Simulation summary

Q: What does r2SCAN give for an In atom (neighbours O at 2.09, 2.13, 2.18, 2.21, 2.26 and 2.34 Å; nearest metal Zn at 2.93 Å; 5.14 Å from the defect) at an O vacancy (charge +1; the missing O was bonded to 2 In and 1 Ga; nearest metals Ga at 1.3 Å, In at 1.9 Å, In at 2.7 Å, Ga at 3.3 Å and Zn at 3.6 Å) in low-density non-crystalline InGaZnO4 (mass density 5.53 g/cm³) (remark: a learned potential made the glass; this form is never the stable one in HSE06)?
A: The s contribution to the local spin moment in the PAW sphere is 0.002 electrons, the l = 1 projected spin population in the atom's PAW augmentation sphere is 0.001 electrons and the local d spin magnetization in the PAW sphere is 0.001 electrons.

Task: estimate the r2SCAN+rVV10//rev-vdW-DF2 result for the reaction Ti(CH3CH(CH3)OH)(CH3CH(CH3)O)3N* → Ti(CH3CH(CH3)O)3N* + CH3CH(CH3)OH* on N/Ti-terminated TiN(100) (remark: this method puts whole depositions too far uphill).
Answer: reaction energy at infinite separation of the adsorbed species 0.11 eV